compound  space group  case  theory  remark  result
ordered Sc0.75In0.25N  C2/m  biaxially strained by +1.5% in the (001) plane  DFT (PBE)  -  mean atomic volume 12.2 Å3/atom
NbRuCoAl  P4mm  -  r2SCAN meta-GGA  without LO-TO splitting  maximum zone-center phonon frequency (no LO-TO splitting) 386 cm^-1
InTe  I4/mcm  -  r2SCAN meta-GGA  without LO-TO splitting  maximum zone-center phonon frequency (no LO-TO splitting) 187 cm^-1
LiCa3MgB3N6  R-3m  biaxially strained by +2.4% in the (0001) plane  BLYP  -  energy difference ΔE with respect to the unstrained lattice 8.427 meV per atom; half-trace of the in-plane stress tensor (compression negative) 4.262 GPa
ordered ZnGa0.5Al1.5O4  R-3m  -  WC  doubtful  hole effective mass m_h* harmonically averaged over directions 1.357 m_0
α-quartz SiO2  -  biaxially strained by +2.4% in the (0001) plane, cell otherwise fixed  non-SCC DFTB (tight binding)  -  energy difference ΔE with respect to the unstrained lattice 3.235 meV per atom; half-trace of the in-plane stress tensor (compression negative) 1.668 GPa
rutile (TiO2)  -  biaxially strained by +1% in the (001) plane, cell otherwise fixed  DFT (PBEsol)  -  energy difference ΔE with respect to the unstrained lattice 2.937 meV per atom; half-trace of the in-plane stress tensor (compression negative) 4.434 GPa
Fe2PtNi5  P4/mmm  -  DFT (PBEsol)  -  electronic DOS in a window of about ±0.2 eV centered on the Fermi energy 0.785 states/eV per atom; spin polarisation of the electronic states near the Fermi level -60.19 %; largest atomic spin magnetic moment 2.916 μ_B
TaVO5  Pmn21  -  SCAN  doubtful  CBM effective mass 2.19 m_0
InGa3Sb4  P-4m2  Pmm2 order  PET-OMat-S (machine-learned potential)  -  energy relative to the ordered P-4m2 structure 0.000 meV per atom
HfGeO4  Cmmm  -  HSE06@PBE  -  calculated direct band gap 3.426 eV
TlGaTe2  I4/mcm  uniaxial [001] strain of -1.5%  DFT (PBEsol)  -  energy difference ΔE with respect to the unstrained lattice 1.302 meV per atom; uniaxial stress (tension positive) -0.914 GPa